compound & space group & method & remark & formation energy from the elements [eV/atom] \\
\hline
HfSSe & C2/m & DFT-LDA & doubtful: it includes the strain energy of another functional's geometry & -1.51 \\